m-ZrO2, complex of Cl incorporated on the O sublattice and Ga incorporated on the Zr sublattice, charge -1, spin 1/2, on the O site with 3 Zr at a mean 2.09 Å, about C1 symmetry, nucleus: Cl with 1 Ga at 2.34 Å and 2 Zr at 2.51 to 2.54 Å, part of the defect, 2.51 Å from the atom with the most spin by DFT-HSE06 (remark: this charge is never the stable one) -> ³⁵Cl NQCC -16.9 MHz, EFG asymmetry parameter η 0.66, site spin magnetisation (Voronoi-cell integration) 0.010 electrons, PAW-sphere p spin population of the atom -0.001 electrons, N_d↑ − N_d↓ in the atom's PAW sphere 0.002 electrons
α-Al2O3, complex of Cl incorporated on the O sublattice and the O self-interstitial, charge 0, spin 1/2, about C1 symmetry, nucleus: Cl with 4 Al at 2.16 to 2.31 Å, part of the defect, 3.12 Å from the atom with the most spin by DFT-HSE06 (remark: this charge is never the stable one) -> ³⁵Cl NQCC 13.3 MHz, EFG asymmetry parameter η 0.84, site spin magnetisation (Voronoi-cell integration) -0.003 electrons, PAW-sphere p spin population of the atom -0.001 electrons, N_d↑ − N_d↓ in the atom's PAW sphere -0.001 electrons